Calculations on Ti3Mo2WB6 [C2] with DFT-r2SCAN yield an average of the 7 shortest interatomic distances from the Ti site of 2.355 Å.